Computed values

crystal & space group & theory & result \\
\hline
SrMgTe₂ & R3̄m & r2SCAN+rVV10 & magnitude of e²qQ/h at the Mg site 0.858 MHz; max. NQR freq. (Mg) 0.257 MHz; electric field gradient (EFG) V_zz at tellurium nuclei -2.50 ×10²¹ V/m²; electric field gradient asymmetry η at the tellurium nucleus 0.00 \\
CsHg₂InI₄ & P1 & r2SCAN+rVV10 & magnitude of e²qQ/h at the In site 14.9 MHz; max. NQR freq. (In) 2.37 MHz \\
VCr2B6 & P6/mmm & r²SCAN & magnitude of e²qQ/h at the Cr site 0.874 MHz; max. NQR freq. (Cr) 0.437 MHz; electric field gradient (EFG) V_zz at boron nuclei 0.49 ×10²¹ V/m²; electric field gradient asymmetry η at the boron nucleus 0.49; magnitude of e²qQ/h at the B site 0.477 MHz; max. NQR freq. (B) 0.248 MHz \\
C₁₂H₁₀Cl₂N₂S₂ & P2₁/c & r2SCAN+rVV10 & magnitude of e²qQ/h at the S site 28.6 MHz; max. NQR freq. (S) 15.3 MHz; electric field gradient (EFG) V_zz at chlorine nuclei 36.5 ×10²¹ V/m²; electric field gradient asymmetry η at the chlorine nucleus 0.08; magnitude of e²qQ/h at the Cl site 72.1 MHz; max. NQR freq. (Cl) 36.1 MHz \\
LaMgGe & P4/nmm & r²SCAN & magnitude of e²qQ/h at the Mg site 2.02 MHz; max. NQR freq. (Mg) 0.606 MHz; electric field gradient (EFG) V_zz at germanium nuclei 5.20 ×10²¹ V/m²; electric field gradient asymmetry η at the germanium nucleus 0.00; magnitude of e²qQ/h at the Ge site 24.7 MHz; max. NQR freq. (Ge) 4.11 MHz \\
La₂BC₂ & I4/mmm & r²SCAN & magnitude of e²qQ/h at the B site 3.02 MHz; max. NQR freq. (B) 1.51 MHz; electric field gradient (EFG) V_zz at carbon nuclei -1.56 ×10²¹ V/m²; electric field gradient asymmetry η at the carbon nucleus 0.00 \\
Rb₂UI₂Cl₄ & I4/mmm & r2SCAN+U & magnitude of e²qQ/h at the I site 146 MHz; max. NQR freq. (I) 43.9 MHz; electric field gradient (EFG) V_zz at chlorine nuclei 1.89 ×10²¹ V/m²; electric field gradient asymmetry η at the chlorine nucleus 0.87; magnitude of e²qQ/h at the Cl site 3.72 MHz; max. NQR freq. (Cl) 2.09 MHz \\
Ti₂Pd₂Au & Cmcm & r²SCAN & magnitude of e²qQ/h at the Pd site 72.7 MHz; max. NQR freq. (Pd) 21.7 MHz \\
La₂RuPd₃As₄ & P4̄m2 & r²SCAN & magnitude of e²qQ/h at the Ru site 72.5 MHz; max. NQR freq. (Ru) 21.8 MHz \\
Cu₂InF₈ & C2/m & r²SCAN & magnitude of e²qQ/h at the In site 147 MHz; max. NQR freq. (In) 24.3 MHz \\
VMnB₂ & Pnma & r²SCAN & magnitude of e²qQ/h at the Mn site 36.0 MHz; max. NQR freq. (Mn) 10.5 MHz \\
KLi₂I₃ & P4̄m2 & r2SCAN+rVV10 & magnitude of e²qQ/h at the Li site 0.010 MHz; max. NQR freq. (Li) 0.006 MHz \\
LaTc₂Si₂B & P4/mmm & r²SCAN & magnitude of e²qQ/h at the B site 1.45 MHz; max. NQR freq. (B) 0.727 MHz \\
ScMgZr₂O & P4/mmm & r²SCAN & magnitude of e²qQ/h at the Mg site 1.26 MHz; max. NQR freq. (Mg) 0.377 MHz; electric field gradient (EFG) V_zz at zirconium nuclei 4.30 ×10²¹ V/m²; electric field gradient asymmetry η at the zirconium nucleus 0.20; magnitude of e²qQ/h at the Zr site 18.3 MHz; max. NQR freq. (Zr) 5.44 MHz \\
Ca₂ScRh₇P₃ & I4̄m2 & r²SCAN & magnitude of e²qQ/h at the Sc site 3.73 MHz; max. NQR freq. (Sc) 0.800 MHz \\
ZnPuCl₆ & P3̄1m & r2SCAN+rVV10 & magnitude of e²qQ/h at the Cl site 16.9 MHz; max. NQR freq. (Cl) 9.14 MHz \\
CaBi₂TiO₆ & R3 & r²SCAN & magnitude of e²qQ/h at the Ti site 18.2 MHz; max. NQR freq. (Ti) 3.89 MHz \\
LaCuZn & Pmma & r²SCAN & magnitude of e²qQ/h at the Cu site 41.3 MHz; max. NQR freq. (Cu) 20.7 MHz; electric field gradient (EFG) V_zz at zinc nuclei 8.62 ×10²¹ V/m²; electric field gradient asymmetry η at the zinc nucleus 0.06; magnitude of e²qQ/h at the Zn site 25.4 MHz; max. NQR freq. (Zn) 7.62 MHz \\
Cu₂MgSe₂ & Pnnm & r²SCAN & magnitude of e²qQ/h at the Mg site 6.15 MHz; max. NQR freq. (Mg) 1.83 MHz; electric field gradient (EFG) V_zz at selenium nuclei 5.03 ×10²¹ V/m²; electric field gradient asymmetry η at the selenium nucleus 0.69 \\
Mg14HfZr & Pm & r²SCAN & magnitude of e²qQ/h at the Zr site 8.37 MHz; max. NQR freq. (Zr) 2.22 MHz \\
PdZn₁₁In & C2/m & r²SCAN & magnitude of e²qQ/h at the In site 115 MHz; max. NQR freq. (In) 18.7 MHz \\
Sr2Mg4InGe3 & P-4m2 & r²SCAN & magnitude of e²qQ/h at the In site 387 MHz; max. NQR freq. (In) 64.5 MHz \\
CaRu2O6 & P-31m & r²SCAN & magnitude of e²qQ/h at the Ru site 47.6 MHz; max. NQR freq. (Ru) 14.3 MHz; electric field gradient (EFG) V_zz at oxygen nuclei -4.25 ×10²¹ V/m²; electric field gradient asymmetry η at the oxygen nucleus 0.80; magnitude of e²qQ/h at the O site 2.63 MHz; max. NQR freq. (O) 0.718 MHz \\
Sr₂NiZn₆Ga & R3̄m & r²SCAN & magnitude of e²qQ/h at the Ni site 0.903 MHz; max. NQR freq. (Ni) 0.451 MHz; electric field gradient (EFG) V_zz at zinc nuclei -6.25 ×10²¹ V/m²; electric field gradient asymmetry η at the zinc nucleus 0.03; magnitude of e²qQ/h at the Zn site 18.4 MHz; max. NQR freq. (Zn) 5.53 MHz \\
KBiPo₂ & R3̄m & r2SCAN+rVV10 & magnitude of e²qQ/h at the Bi site 6.80 MHz; max. NQR freq. (Bi) 1.13 MHz; electric field gradient (EFG) V_zz at polonium nuclei -9.37 ×10²¹ V/m²; electric field gradient asymmetry η at the polonium nucleus 0.00 \\
TiNbIrPt & Pmmm & r²SCAN & magnitude of e²qQ/h at the Nb site 14.5 MHz; max. NQR freq. (Nb) 2.32 MHz \\
HfZr2N4 & Cmcm & r²SCAN & magnitude of e²qQ/h at the Zr site 14.8 MHz; max. NQR freq. (Zr) 4.40 MHz \\
La₂Co₃Ge & R3̄m & r²SCAN & magnitude of e²qQ/h at the Co site 32.9 MHz; max. NQR freq. (Co) 6.55 MHz; electric field gradient (EFG) V_zz at germanium nuclei 11.9 ×10²¹ V/m²; electric field gradient asymmetry η at the germanium nucleus 0.00; magnitude of e²qQ/h at the Ge site 56.2 MHz; max. NQR freq. (Ge) 9.36 MHz \\
Ba2CuO2Br & R-3m & r2SCAN+rVV10 & magnitude of e²qQ/h at the Cu site 55.7 MHz; max. NQR freq. (Cu) 27.9 MHz; electric field gradient (EFG) V_zz at oxygen nuclei 5.86 ×10²¹ V/m²; electric field gradient asymmetry η at the oxygen nucleus 0.00; magnitude of e²qQ/h at the O site 3.62 MHz; max. NQR freq. (O) 1.09 MHz \\
Ti₈ZnSb₂ & C2/m & r²SCAN & magnitude of e²qQ/h at the Sb site 80.2 MHz; max. NQR freq. (Sb) 23.7 MHz \\
Sc2MgHf & R-3m & r²SCAN & magnitude of e²qQ/h at the Hf site 1256 MHz; max. NQR freq. (Hf) 269 MHz \\
LiScVCl₆ & P3̄1c & r2SCAN+U & magnitude of e²qQ/h at the Sc site 0.661 MHz; max. NQR freq. (Sc) 0.142 MHz; electric field gradient (EFG) V_zz at vanadium nuclei -0.159 ×10²¹ V/m²; electric field gradient asymmetry η at the vanadium nucleus 0.00; magnitude of e²qQ/h at the V site 0.200 MHz; max. NQR freq. (V) 0.043 MHz \\